HISS predicts that a (110) film of HfAuAg intermetallic (about 8 Å thick, with copper in place of the outermost silver) has a D(E) averaged from about 0.2 eV below to about 0.2 eV above E_F of 0.376 states/eV per atom.
MS0 predicts that Re substituting for Si (site 1 of 2) in SiO2 (C2/c) (1 in 18) (remark: doubtful: it includes the strain energy of another functional's geometry) has a ΔE_sub of 8.42 eV.
PET-OMat-S (machine-learned potential) predicts that Ag2Cu7 (Immm) has a formation energy of 0.05 eV/atom.
PET-MAD-S 1.6 (machine-learned potential) gives Sr2Ni2S5O (Amm2) (remark: doubtful: it relaxed to a cell whose proportions differ from the given one's by over 8%) an atomic volume of 18.7 Å^3/atom.
HSE06 predicts that the (110) surface of MnN (I4/m) (5.3 Å film) (remark: doubtful: it includes the strain energy of another functional's geometry) has a surface energy of 0.77 J m⁻².
HISS gives a substitutional Lu dopant in diamond cubic Sn (with 3.12% lutetium) a D(E) averaged from about 0.4 eV below to about 0.4 eV above E_F of 0.171 states/eV per atom.
r2SCAN+rVV10 predicts that Al substituting for Ge (site 3 of 3) in Sn3Ge3Se2Te4 (P1) (1 out of 6) has a ΔE_sub of -0.16 eV.
r²SCAN gives Hg substituting for Al (next to 8 Al and 4 Nb) in Ti2TaNbAl12 intermetallic (P4/mmm) (with 4.17% mercury) a D(E) averaged from about 0.4 eV below to about 0.4 eV above E_F of 0.331 states/eV per atom.
r²SCAN gives CsIn5S8 (C2/m) a lattice parameter along the a axis of 19.20 Å, a b-axis lattice constant of 3.889 Å and a unit-cell edge length c of 9.391 Å.
PBEsol gives the (100) face of Mg13Mn intermetallic (C2/m) (12.3 Å thick film) (remark: not the ground state) a vacuum work function of 3.70 eV.
r2SCAN+SOC predicts that the (100) surface of ScAlGe (P4/nmm) (15.4 Å film) has a calculated band-gap energy of 0.00 eV.
r2SCAN+rVV10 predicts that Nb substituting for Se in Na2H4NiSe2O10 (P-1) (1 out of 4) (remark: doubtful: it includes the strain energy of another functional's geometry) has a ΔE_sub of -5.31 eV.